When an O vacancy decorated with NH near the interface of amorphous SiO₂ on amorphous InGaZnO₄ (1.2 Å deep in a-InGaZnO₄, measured from interface 2) is calculated with TASK (remark: one site in one model; one charge is only metastable; the glass itself may hold the carrier; the passivant doesn't stay bonded at the defect; the same calculation in HSE06 missed its lab check), the E(+2/0) − EV, with EV of amorphous InGaZnO₄ is -0.08 eV.